Simulation summary

## carbon disulfide (CS<sub>2</sub>) (space group Cmce), under 0.5 GPa
DFT (LDA) results
average volume per atom: 21 A^3/atom

## Fe<sub>5</sub>Si (space group P4/mmm)
PET-OMat-S (machine-learned potential) results
C<sub>44</sub>: 115.9 GPa
Hill-averaged Poisson ratio: 0.256

## vacancy-ordered double perovskite cesium chloroplatinate, uniaxial [110] strain of +0.8%
DFT-PBEsol results
ε<sub>s</sub>: 6

## Pt<sub>2</sub>S<sub>2</sub>SeTe (space group P1), P1 ordering, 58% unlike pairs
PET-OMAD-S (machine-learned potential) results
remark: doubtful: it includes the strain energy of another functional's geometry
E<sub>rel</sub> (reference: Cm ordering, 46% unlike pairs): -5.390 meV/atom

## SrPbW<sub>2</sub>S<sub>8</sub> (space group I-4)
PBE0 results
calculated E<sub>g</sub>^dir: 2.649 eV

## L10 NbIr, -1.6% biaxial strain parallel to (100)
DFT (LDA) results
DOS within ~0.2 eV of E<sub>F</sub>: 0.796 states/eV per atom
Fermi velocity averaged over the Fermi surface: 6.258 10⁵ m/s

## HfCrNb<sub>2</sub>C<sub>4</sub> (space group C2/m)
DFT-PBEsol results
calculated band gap: 0.0 eV

## Fe<sub>4</sub>CoGa<sub>5</sub> (space group P4/mmm)
DFT-PBEsol results
DOS within ~0.2 eV of E<sub>F</sub>: 0.971 states/eV per atom
spin polarization around the Fermi energy: -67.52 %
maximum local spin moment: 0.741 Bohr magnetons
magnetocrystalline anisotropy energy per unit volume (positive values favor an easy axis): -0.081 MJ/m³
μ<sub>orb</sub> of the most magnetic element: 0.035 Bohr magnetons